Computed values

According to GGA-PBEsol, TiPd3Zn4 in P4/mmm has a DOS near E_F (about ±0.4 eV) of 0.510 states/eV per atom.

At the r²SCAN level, UFe₂P₂ in I4/mmm, No. 139 (remark: doubtful) shows a DOS near E_F (about ±0.4 eV) of 0.668 states/eV per atom, a spin polarization near the Fermi level of -42.30 % and a max. atomic spin moment m_s of 2.144 μB.